First-principles data

| formula | symmetry | system | functional | remark | density of states within about 0.4 eV of the Fermi energy [states/eV per atom] |
|---|---|---|---|---|---|
| monoclinic WNbS2Se2 | Pm, #6 | - | DFT-r2SCAN | - | 0.405 |
| LuAuGe | P63mc | - | DFT-r2SCAN | - | 0.131 |
| orthorhombic Al2Pt2Co2NbTi | Pmmm, #47 | periodic 1/1 multilayer | DFT-PBEsol | doubtful: the average over energy may be far from the value at the Fermi level itself, and can even change the other way | 0.982 |
| hexagonal Ti3Ta3BSi2 | P-62m, #189 | periodic 1/1 multilayer | DFT (LDA) | doubtful | 0.685 |